Calculated properties

[DFT (r2SCAN)] SrAs [Immm], (100) surface, 13.7 Å film: nearest-neighbor distance averaged over all atoms = 2.787 angstrom, slab thickness d between the centres of the outermost atoms = 11.39 angstrom, shortest interatomic distance = 2.454 angstrom